Simulation summary

Formula & Case & Method & Remark & Result \\
\hline
gas-phase conversion of Ti(CH$_3$)Cl$_3$ to Ti(OOH)Cl$_3$ via protonolysis by H$_2$O$_2$ with release of CH$_4$ & - & transition-state theory with Eckart tunneling on PW6B95-D3(BJ)//ωB97X-D3(BJ) & the same calculation in ωB97M-V missed its lab check on rates & log10 k at 100 °C (high-pressure limit, k in cm³ molecule⁻¹ s⁻¹) -19.1; log10 k at 200 °C (high-pressure limit, k in cm³ molecule⁻¹ s⁻¹) -18.3; log10 k at 300 °C (high-pressure limit, k in cm³ molecule⁻¹ s⁻¹) -17.7; log10 k at 400 °C (high-pressure limit, k in cm³ molecule⁻¹ s⁻¹) -17.3 \\
the gas-phase protolysis BBr3 + HN(CH3)2 → BBr2N(CH3)2 + HBr & - & transition-state theory with Eckart tunneling on CCSD(T)//ωB97X-D3(BJ) & the same calculation in ωB97M-V missed its lab check on rates; overstated, as the saddle lies below the reactants; its basis overbinds saddles with such heavy atoms, so the barrier is probably too low & log10 k at 100 °C (high-pressure limit, k in cm³ molecule⁻¹ s⁻¹) -11.3; log10 k at 200 °C (high-pressure limit, k in cm³ molecule⁻¹ s⁻¹) -12.0; log10 k at 300 °C (high-pressure limit, k in cm³ molecule⁻¹ s⁻¹) -12.5; log10 k at 400 °C (high-pressure limit, k in cm³ molecule⁻¹ s⁻¹) -12.8 \\
the gas-phase ligand exchange GeCl4 + BBr3 → GeBrCl3 + BBr2Cl & - & transition-state theory with Eckart tunneling on CCSD(T)//ωB97X-D3(BJ) & not checked against measurements; its basis overbinds saddles with such heavy atoms, so the barrier is probably too low & log10 k at 100 °C (high-pressure limit, k in cm³ molecule⁻¹ s⁻¹) -30.5; log10 k at 200 °C (high-pressure limit, k in cm³ molecule⁻¹ s⁻¹) -27.2; log10 k at 300 °C (high-pressure limit, k in cm³ molecule⁻¹ s⁻¹) -25.0; log10 k at 400 °C (high-pressure limit, k in cm³ molecule⁻¹ s⁻¹) -23.5 \\
HfH$_2$(CH$_3$O)$_2$ + SiH$_4$ → HfH$_3$(CH$_3$O) + SiH$_3$OCH$_3$ (gas-phase ligand exchange) & - & transition-state theory with Eckart tunneling on ωB97M-V//ωB97X-D3(BJ) & not checked against measurements & log10 k at 100 °C (high-pressure limit, k in cm³ molecule⁻¹ s⁻¹) -25.8; log10 k at 200 °C (high-pressure limit, k in cm³ molecule⁻¹ s⁻¹) -22.2; log10 k at 300 °C (high-pressure limit, k in cm³ molecule⁻¹ s⁻¹) -20.2; log10 k at 400 °C (high-pressure limit, k in cm³ molecule⁻¹ s⁻¹) -19.1 \\
TiHF$_3$ + SiH$_4$ → TiH$_2$F$_2$ + SiH$_3$F (gas-phase ligand exchange) & - & transition-state theory with Eckart tunneling on PBE0-D3(BJ)//ωB97X-D3(BJ) & not checked against measurements & log10 k at 100 °C (high-pressure limit, k in cm³ molecule⁻¹ s⁻¹) -25.0; log10 k at 200 °C (high-pressure limit, k in cm³ molecule⁻¹ s⁻¹) -22.4; log10 k at 300 °C (high-pressure limit, k in cm³ molecule⁻¹ s⁻¹) -20.7; log10 k at 400 °C (high-pressure limit, k in cm³ molecule⁻¹ s⁻¹) -19.5 \\
gas-phase conversion of W(NH$_2$)Cl$_5$ to W(NH$_2$)$_2$Cl$_4$ via protonolysis by NH$_3$ with release of HCl & - & transition-state theory with Eckart tunneling on ωB97M-V//ωB97X-D3(BJ) & this method missed its lab check on rates & log10 k at 100 °C (high-pressure limit, k in cm³ molecule⁻¹ s⁻¹) -18.9; log10 k at 200 °C (high-pressure limit, k in cm³ molecule⁻¹ s⁻¹) -18.0; log10 k at 300 °C (high-pressure limit, k in cm³ molecule⁻¹ s⁻¹) -17.3; log10 k at 400 °C (high-pressure limit, k in cm³ molecule⁻¹ s⁻¹) -16.8 \\
gas-phase conversion of SiH$_2$I$_2$ to SiHI$_2$OC(CH$_3$)(O) via protonolysis by CH$_3$C(O)OH with release of H$_2$ & - & transition-state theory with Eckart tunneling on ωB97M-V//ωB97X-D3(BJ) & this method missed its lab check on rates & log10 k at 100 °C (high-pressure limit, k in cm³ molecule⁻¹ s⁻¹) -26.0; log10 k at 200 °C (high-pressure limit, k in cm³ molecule⁻¹ s⁻¹) -23.8; log10 k at 300 °C (high-pressure limit, k in cm³ molecule⁻¹ s⁻¹) -22.3; log10 k at 400 °C (high-pressure limit, k in cm³ molecule⁻¹ s⁻¹) -21.3 \\
gas-phase conversion of IrF$_6$ to Ir(CH$_3$S)F$_5$ via protonolysis by CH$_3$SH with release of HF & - & transition-state theory with Eckart tunneling on PBE0-D3(BJ)//ωB97X-D3(BJ) & the same calculation in ωB97M-V missed its lab check on rates; one step's saddle wasn't found in DFT; needs a change of spin, so may be far slower; strong spin-orbit coupling is left out & log10 of the high-pressure-limit rate constant (cm³ molecule⁻¹ s⁻¹) at 100 °C on the quartet surface -16.0; log10 of the high-pressure-limit rate constant (cm³ molecule⁻¹ s⁻¹) at 200 °C on the quartet surface -15.2; log10 of the high-pressure-limit rate constant (cm³ molecule⁻¹ s⁻¹) at 300 °C on the quartet surface -14.7; log10 of the high-pressure-limit rate constant (cm³ molecule⁻¹ s⁻¹) at 400 °C on the quartet surface -14.3 \\
gas-phase conversion of MoI$_4$ to Mo(NH$_2$NH)I$_3$ via protonolysis by N$_2$H$_4$ with release of HI & - & transition-state theory with Eckart tunneling on r2SCAN-D4//ωB97X-D3(BJ) & the same calculation in ωB97M-V missed its lab check on rates & log10 k at 100 °C (high-pressure limit, k in cm³ molecule⁻¹ s⁻¹) -11.3; log10 k at 200 °C (high-pressure limit, k in cm³ molecule⁻¹ s⁻¹) -11.8; log10 k at 300 °C (high-pressure limit, k in cm³ molecule⁻¹ s⁻¹) -12.1; log10 k at 400 °C (high-pressure limit, k in cm³ molecule⁻¹ s⁻¹) -12.3 \\
gas-phase addition MoO2(acac)2 + BH3 → MoH(O)(BH2O)(acac)2 & acac: acetylacetonate & transition-state theory with Eckart tunneling on r2SCAN-D4//ωB97X-D3(BJ) & not checked against measurements; overstated, as the saddle lies below the reactants; may be far slower at low pressure & log10 k at 100 °C (high-pressure limit, k in cm³ molecule⁻¹ s⁻¹) -9.2; log10 k at 200 °C (high-pressure limit, k in cm³ molecule⁻¹ s⁻¹) -9.5; log10 k at 300 °C (high-pressure limit, k in cm³ molecule⁻¹ s⁻¹) -10.0; log10 k at 400 °C (high-pressure limit, k in cm³ molecule⁻¹ s⁻¹) -10.5 \\
NbI$_5$ + BCl$_3$ → NbClI$_4$ + BCl$_2$I (gas-phase ligand exchange) & - & transition-state theory with Eckart tunneling on r2SCAN-D4//ωB97X-D3(BJ) & not checked against measurements & log10 k at 100 °C (high-pressure limit, k in cm³ molecule⁻¹ s⁻¹) -19.4; log10 k at 200 °C (high-pressure limit, k in cm³ molecule⁻¹ s⁻¹) -18.5; log10 k at 300 °C (high-pressure limit, k in cm³ molecule⁻¹ s⁻¹) -17.9; log10 k at 400 °C (high-pressure limit, k in cm³ molecule⁻¹ s⁻¹) -17.4 \\
gas-phase conversion of SiHClI$_2$ to SiCl$_2$I$_2$ via protonolysis by HCl with release of H$_2$ & - & transition-state theory with Eckart tunneling on ωB97M-V//ωB97X-D3(BJ) & this method missed its lab check on rates & log10 k at 100 °C (high-pressure limit, k in cm³ molecule⁻¹ s⁻¹) -38.0; log10 k at 200 °C (high-pressure limit, k in cm³ molecule⁻¹ s⁻¹) -32.8; log10 k at 300 °C (high-pressure limit, k in cm³ molecule⁻¹ s⁻¹) -29.4; log10 k at 400 °C (high-pressure limit, k in cm³ molecule⁻¹ s⁻¹) -27.0 \\
gas-phase ligand exchange Sb(N(CH$_3$)$_2$)3 + Al(CH$_3$)$_3$ → Sb(N(CH$_3$)$_2$)2(CH$_3$) + Al(N(CH$_3$)$_2$)(CH$_3$)$_2$ & - & transition-state theory with Eckart tunneling on PW6B95-D3(BJ)//ωB97X-D3(BJ) & not checked against measurements; overstated, as the saddle lies below the reactants & log10 k at 100 °C (high-pressure limit, k in cm³ molecule⁻¹ s⁻¹) -14.0; log10 k at 200 °C (high-pressure limit, k in cm³ molecule⁻¹ s⁻¹) -14.4; log10 k at 300 °C (high-pressure limit, k in cm³ molecule⁻¹ s⁻¹) -14.6; log10 k at 400 °C (high-pressure limit, k in cm³ molecule⁻¹ s⁻¹) -14.7 \\
the gas-phase ligand exchange SiH(N(CH3)2)3 + Al(CH3)3 → SiH(CH3)(N(CH3)2)2 + Al(N(CH3)2)(CH3)2 & - & transition-state theory with Eckart tunneling on r2SCAN-D4//ωB97X-D3(BJ) & not checked against measurements; a lower saddle may exist & log10 k at 100 °C (high-pressure limit, k in cm³ molecule⁻¹ s⁻¹) -21.1; log10 k at 200 °C (high-pressure limit, k in cm³ molecule⁻¹ s⁻¹) -20.1; log10 k at 300 °C (high-pressure limit, k in cm³ molecule⁻¹ s⁻¹) -19.4; log10 k at 400 °C (high-pressure limit, k in cm³ molecule⁻¹ s⁻¹) -18.9 \\
MoO$_2$(CH$_3$)Cl + Al(CH$_3$)$_3$ → MoO$_2$(CH$_3$)$_2$ + Al(CH$_3$)$_2$Cl (gas-phase ligand exchange) & - & transition-state theory with Eckart tunneling on CCSD(T)//ωB97X-D3(BJ) & not checked against measurements; part of the path wasn't followed, so the barrier may be higher; overstated, as the saddle lies below the reactants; its basis overbinds saddles with such heavy atoms, so the barrier is probably too low & log10 k at 100 °C (high-pressure limit, k in cm³ molecule⁻¹ s⁻¹) -10.1; log10 k at 200 °C (high-pressure limit, k in cm³ molecule⁻¹ s⁻¹) -11.1; log10 k at 300 °C (high-pressure limit, k in cm³ molecule⁻¹ s⁻¹) -11.8; log10 k at 400 °C (high-pressure limit, k in cm³ molecule⁻¹ s⁻¹) -12.2 \\
the gas-phase protolysis PtClI(CO)2 + HI → PtI2(CO)2 + HCl & - & transition-state theory with Eckart tunneling on CCSD(T)//ωB97X-D3(BJ) & the same calculation in ωB97M-V missed its lab check on rates; its basis overbinds saddles with such heavy atoms, so the barrier is probably too low & log10 k at 100 °C (high-pressure limit, k in cm³ molecule⁻¹ s⁻¹) -20.7; log10 k at 200 °C (high-pressure limit, k in cm³ molecule⁻¹ s⁻¹) -19.3; log10 k at 300 °C (high-pressure limit, k in cm³ molecule⁻¹ s⁻¹) -18.3; log10 k at 400 °C (high-pressure limit, k in cm³ molecule⁻¹ s⁻¹) -17.6 \\